Simulation summary

Q: What does rev-vdW-DF2 give for TiGeO4 in #14 (-4.5% uniaxial strain along [100], other dimensions held)?
A: The calculated lowest direct band-gap energy E_dir is 1.596 eV.

Task: estimate the r2SCAN result for Mg7ZnO8 in #10 (+2.4% shear strain between [100] and [010]).
Answer: calculated lowest direct band-gap energy E_dir 4.650 eV

Task: estimate the PBEsol result for Zn6SeTe5 in #156 (+2% uniaxial strain along [1-100]).
Answer: cell length a 4.291 Å, c lattice constant 20.81 Å, D_calc 5.629 g/cm3, mean nearest-neighbour (NN) spacing 2.584 Å, d_min(Te–first shell) 2.616 Å and maximum distance from Te to its first-shell neighbors 2.638 Å

Q: What does r2SCAN+rVV10+SOC give for Zr3Ta3Al2C4 in #156 (remark: doubtful: it includes the strain energy of another functional's geometry)?
A: The formation enthalpy is -0.78 eV atom⁻¹.